{"compound": "GeSb2SeTe3", "system": "sheet, +1% biaxial strain in its plane", "method": "GGA-PBEsol", "calculated minimum direct band gap [eV]": 0.722}
{"compound": "Be10ZnCdO12", "space_group": "P1, No. 1", "system": "under biaxial strain of +3% in the (010) plane, other dimensions fixed", "method": "HSE06@PBE", "calculated minimum direct band gap [eV]": 4.660}
{"compound": "L12 Au3Ni", "method": "rSCAN", "remark": "doubtful", "N(E) within ~0.2 eV of EF [states/eV per atom]": 0.557}
{"compound": "Na4Cr4PAs3", "space_group": "Pmm2, No. 25", "system": "+2.4% uniaxial deformation along [001], cell otherwise fixed", "method": "GGA-PBEsol", "N(E) within ~0.4 eV of EF [states/eV per atom]": 0.541, "spin polarisation of the electronic states near the Fermi level [%]": -10.70, "largest atomic spin magnetic moment [μ_B]": 2.061, "strain energy per atom [meV/atom]": 2.208, "uniaxial stress σ (positive in tension) [GPa]": 1.408}
{"compound": "PbGeCTe", "system": "freestanding sheet, both in-plane lattice constants changed by +2%", "method": "GGA-PBEsol", "remark": "doubtful", "WF [eV]": 3.49}
{"compound": "Ho3Co3As5", "space_group": "C2/m, No. 12", "method": "GGA-PBE", "lattice parameter a [Å]": 18.63, "cell parameter along the b axis [Å]": 5.633, "lattice constant c [Å]": 8.783, "lattice parameter β (conventional cell) [degrees]": 117.9}
{"compound": "ZrF4", "space_group": "Ccce", "system": "at 6 GPa", "method": "r2SCAN+D3(BJ)", "remark": "doubtful", "average electron effective mass [m_0]": 3.14}
{"compound": "GaScO3", "space_group": "Cm, No. 8", "method": "SevenNet-0+D3(BJ) (machine-learned potential)", "ΔEf [eV per atom]": -2.73}